Calculated properties

| crystal | case | theory | remark | result |
|---|---|---|---|---|
| am-InGaZnO$_4$ | Ga atom (neighbours O at 1.84, 1.84 and 1.87 Å; nearest metal Zn at 2.85 Å; 1.67 Å from the defect) with the most spin in its sphere at an O vacancy (charge +1; the missing O was bonded to 1 In, 1 Ga and 1 Zn; nearest metals Ga at 1.7 Å, Zn at 2.1 Å, In at 2.2 Å, Zn at 2.8 Å and Zn at 3.0 Å) | HSE06 on r²SCAN geometries | a learned potential made the glass; this form is never the stable one in HSE06 | s contribution to the local spin moment in the PAW sphere 0.087 electrons; α minus β p-electron population in the atom's PAW sphere 0.106 electrons; net spin of d character in the atom's projector augmented-wave sphere 0.009 electrons |
| amorphous SiO2 with 4.1 OH per nm² | C atom (in a molecule with no bond to the surface; bonded to 2 H and 2 C) of intact adsorbed Si(nPr)(OMe)3, coverage 0.69 per nm² | r²SCAN ΔSCF on r²SCAN+rVV10 geometries | not checked against measurements; one small patch, and a learned potential made the glass; the surface is metastable, as it has a lower form | core-level C 1s binding-energy shift (relative to C bonded to 2 H and 2 C in gaseous Si(nPr)(OMe)3) -0.50 eV; initial-state part of the C 1s shift (relative to C bonded to 2 H and 2 C in gaseous Si(nPr)(OMe)3) 0.29 eV; final-state (screening) part of the C 1s shift (relative to C bonded to 2 H and 2 C in gaseous Si(nPr)(OMe)3) -0.79 eV |